Computed values

α-Al2O3, Zr_{Al}–H_{i} pair, charge +1, spin 1/2, about C1 symmetry, nucleus: Al with 6 O at 1.83 to 2.04 Å, 3.36 Å from the atom with the most spin
functional: HSE06 hybrid DFT
remark: this charge is never the stable one; the isotropic part lacks core polarization
²⁷Al Fermi contact coupling A_iso: 8.41 MHz
²⁷Al anisotropic hyperfine constant b (A∥ = a + 2b): 1.43 MHz

wurtzite AlN, Hf_{Al}–Hf_{Al} pair, charge +1, spin 1/2, about Cs symmetry, nucleus: Al with 4 N at 1.87 to 1.91 Å, 3.08 Å from the atom with the most spin
functional: HSE06 hybrid DFT
remark: the isotropic part lacks core polarization
²⁷Al Fermi contact coupling A_iso: -7.34 MHz
²⁷Al anisotropic hyperfine constant b (A∥ = a + 2b): 3.90 MHz